CaNiSe2 (Cmcm) by DFT (r2SCAN) → density of states within about 0.2 eV of the Fermi level 0.471 states/eV per atom
Co2Si4VWZr2 (C222) by mBEEF → density of states within about 0.4 eV of the Fermi level 0.607 states/eV per atom, spin polarisation near the Fermi level 5.05 %, largest spin moment on one atom 1.404 μB